PBEsol+D3(BJ) predicts that AgNO₃ in R3̄c, #167 has a ΔE relative to R3c of 0.160 meV per atom.